an O vacancy with added N near the interface of amorphous SiO2 on amorphous InGaZnO4, 1.3 Å into the amorphous InGaZnO4 from interface 1 / HSE06 (remark: one site in one model; the passivant doesn't stay bonded at the defect; this method missed its lab check) / isotropic N-14 hyperfine coupling constant of the atom with the largest spin density, charge state +3 31.5 MHz
O vacancy with 2 N in place of 2 O beside it near the interface of amorphous Al2O3 on amorphous InGaZnO4, distance from interface 2 into the amorphous Al2O3: 0.4 Å / HSE06 (remark: one site in one model; this method missed its lab check) / isotropic N-14 hyperfine coupling constant of the atom with the largest spin density, charge state +3 27.6 MHz